Computed values

* Ir<sub>2</sub>PtNiAl<sub>4</sub> (110) surface (space group P4mm, no. 99), film 10.4 angstroms in thickness: DFT (LDA) near-Fermi-level density of states (DOS, window half-width ≈ 0.2 eV) 0.485 states/eV per atom
* USbSe (space group P4/nmm, no. 129): hybrid DFT (HSE06) near-Fermi-level density of states (DOS, window half-width ≈ 0.2 eV) 0.310 states/eV per atom, spin polarization near E<sub>F</sub> 50.19 %, largest single-site spin moment (m<sub>max</sub>) 2.551 μ_B [lab value: ordered moment = 1.5 μB (ZrSiS type, for U)]
* SrAl<sub>2</sub> (space group P6/mmm, no. 191): DFT (r2SCAN) near-Fermi-level density of states (DOS, window half-width ≈ 0.2 eV) 0.470 states/eV per atom, average electron speed at the Fermi level 6.854 10⁵ m/s
* Ba<sub>3</sub>Ag<sub>2</sub>Sn<sub>2</sub> (010) surface (space group C2/m, no. 12), film 9.9 angstroms in thickness: DFT (PBEsol) near-Fermi-level density of states (DOS, window half-width ≈ 0.2 eV) 0.625 states/eV per atom
* Ca<sub>8</sub>Rh (111) surface (space group Fm-3m, no. 225), film 12.7 angstroms in thickness: r2SCAN+SOC (remark: doubtful) near-Fermi-level density of states (DOS, window half-width ≈ 0.2 eV) 0.932 states/eV per atom
* BaPdAs (space group P-6m2), (11-20) surface, 8.6 Å film: r2SCAN+SOC near-Fermi-level density of states (DOS, window half-width ≈ 0.2 eV) 0.708 states/eV per atom
* CaZn<sub>2</sub>GaAl (100) surface (space group I-4m2, no. 119), film 6.1 angstroms in thickness: EV93 near-Fermi-level density of states (DOS, window half-width ≈ 0.2 eV) 0.561 states/eV per atom
* Ti<sub>2</sub>Nb<sub>2</sub>CN<sub>3</sub> (010) surface (space group C2/m, no. 12), film 6.1 angstroms in thickness: DFT (PBEsol) near-Fermi-level density of states (DOS, window half-width ≈ 0.2 eV) 0.492 states/eV per atom